clean GaN(10-10) with adsorbed SiCl4, coverage 1.01 per nm², reacted: split into SiCl3 (on Ga and N) and Cl (on Ga), 1 Si-Cl bond opened; RPBE-D3//r2SCAN+rVV10 (remark: not checked against measurements; other products may be lower); reactive adsorption energy relative to the gas-phase molecule (negative = exothermic): -2.65 eV
CF2 adsorbed on fluorinated bixbyite Y2O3(111) with 3.1 bridging F per nm², coverage 0.52 per nm², reacted: split into CF (on O and Y) and F (on Y), 1 C-F bond opened; RPBE-D3//r2SCAN+rVV10 (remark: not checked against measurements; other products may be lower); reactive adsorption energy relative to the gas-phase molecule (negative = exothermic): -2.82 eV